Computed values

* gaseous GeF(OH)3⁺, doublet, cation of: fluorotrihydroxygermane: ωB97X-D3(BJ) largest O–Ge–O bond angle 116 °